Computed values

| crystal | symmetry | system | theory | remark | a$_{iso}$(²⁷Al) [MHz] | ²⁷Al anisotropic hyperfine constant b (A∥ = a + 2b) [MHz] |
|---|---|---|---|---|---|---|
| wurtzite AlN | P63mc | B on Al's site next to Li on Al's site, charge 0, spin 1, about C1 symmetry, nucleus: Al with 4 N at 1.87 to 1.91 Å, 4.57 Å from the atom with the most spin | r2SCAN on HSE06 geometries | the isotropic part lacks core polarization | -12.1 | 0.35 |
| alpha-Al$_{2}$O$_{3}$ | R$\bar{3}$c | Na-for-Al substitution, charge -1, spin 1/2, about C1 symmetry, nucleus: Al with 6 O at 1.78 to 2.03 Å, 1.96 Å from the atom with the most spin | r2SCAN on HSE06 geometries | the isotropic part lacks core polarization | -12.9 | 0.73 |